DFT results

With PBEsol+DMFT at 600 K with a fixed double counting, we obtain for hexagonal Fe₃Ta₂Ge (space group P6₃/mmc, hexagonal) (double counting: fixed, bands: pbesol, kelvin: 600) a smaller of the magnetic-ion shares of the valence and conduction band edge states in DMFT, taken as 0 when no gap exists or a wide band sets it of 0.00 %.
With r2SCAN, we obtain for a (110)-oriented tetragonal CuIr₅La₈ surface (space group I4̄, tetragonal) a surface formation energy of 0.87 J/m2.